compound, symmetry, case, functional, remark, CBM effective mass [m_e]
SnSi2O6, C222, -, GGA-PBE, -, 0.62
YScInN3, Imm2, +5.4% shear strain between [001] and [100], GGA-PBEsol, -, 0.39
rhombohedral ScIn2AlO6, R3, -, BLYP, -, 0.33
Ba2YNbO6, Fm-3m, "+1.5% uniaxial strain along [111], other dimensions held", GGA-PBE, doubtful, 0.70